- tetragonal SnCuO2 (space group P4mm, No. 99), uniaxial [100] strain of -3%: PBE+D3(BJ) volume 15.0 Å³/atom
- HfWO5 (space group C2/m), Cm order with 86% unlike pairs: PBEsol density 7.473 g/cm³, mean distance to the nearest neighbour 1.892 Å, lattice constant a 7.721 Å, lattice constant b 7.775 Å, lattice constant c 6.833 Å, β of the conventional cell 106.6 °
- Cd3SeTe2 (space group C2), -1.5% biaxial strain in the (001) plane: PBEsol longest distance from Te to its first shell of neighbours 2.826 Å, strain normal to the (001) plane 1.662 %
- InGa5Al2N8 (space group I-4m2): PBE calculated band gap 1.80 eV
- tetragonal ordered InSb0.5As0.5 (space group P-4m2, No. 115): PBE lattice constant a 4.536 Å, lattice constant c 6.412 Å, density 5.366 g/cm³, mean distance to the nearest neighbour 2.748 Å
- hexagonal Pb2InAg (space group P-6m2, No. 187): PBEsol volume 27.2 Å³/atom
- MoNbTe4, two-dimensional crystal: PBEsol mean distance to the nearest neighbour 2.726 Å, height between the outermost atoms 3.823 Å, lattice constant a 3.534 Å, lattice constant b 6.103 Å, mean distance from the Nb site to its 6 nearest neighbours 2.775 Å
- orthorhombic PdAgKBr4 (space group Pmmm, No. 47): r²SCAN (remark: doubtful: it includes the strain energy of another functional's geometry) formation energy -0.93 eV/atom